First-principles data

| Crystal | Space group | Case | Functional | ΔE_sub [eV] |
|---|---|---|---|---|
| Sb2Se2Te | No. 160 | bromine incorporated on the tellurium sublattice (Br_Te), 1 out of 7 | HSE06+D3(BJ) | 0.06 |